DFT results

According to r²SCAN, Li₄AgPu₃S₈ (R3̄m) has a magnetisation of 0.46 T and a spin polarisation at Fermi level of 99 %.
According to r²SCAN, Ba₆NiIn₂ (P2₁/c) has a magnetisation of 0.056 T and a spin polarisation at Fermi level of -92 %.
At the r²SCAN level, Sc₃PdSi₂ (Pnma) shows a magnetisation of 0.047 T and a spin polarisation at Fermi level of -31 %.
According to r2SCAN+rVV10, InTi₅Te₈ (C2/m) has a magnetisation of 0.13 T and a spin polarisation at Fermi level of 31 %.
At the r²SCAN level, Fe2Ni5Pt5 (C2/m) shows a magnetisation of 0.92 T and a spin polarisation at Fermi level of -61 %.
According to r2SCAN+U, BiPtCr₂O₈ (Cmmm) has a magnetisation of 0.44 T and a spin polarisation at Fermi level of 100 %.
At the r²SCAN level, Ti₂FeRu (P4/mmm) shows a magnetisation of 0.037 T and a spin polarisation at Fermi level of 29 %.
According to r²SCAN, WNi₅Rh₆ (C2/m) has a magnetisation of 0.48 T and a spin polarisation at Fermi level of -34 %.